DFT (PBE) gives Ni₂Al₃ (P3̄m1, no. 164) (cell parameters taken from Pt₂Al₃) (remark: without LO-TO splitting) an ω_max(Γ) of 267 1/cm.
DFT (PBEsol) gives YAlN₂ (P3m1, no. 156) (remark: without LO-TO splitting) an ω_max(Γ) of 705 1/cm.